Computed values

formula & system & functional & remark & core-level C 1s binding-energy shift (relative to C bonded to 3 H and In in gaseous InMe3) [eV] \\
\hline
α-quartz-type SiO₂(10-10) with a vicinal silanol density of 7.6 per nm² & C atom (bonded to 3 H and In; one of 3 alike) of intact adsorbed InMe3, adsorbed at an areal density of 0.76/nm² & PBEsol ΔSCF on r2SCAN+rVV10 geometries & not checked against measurements & -0.45 \\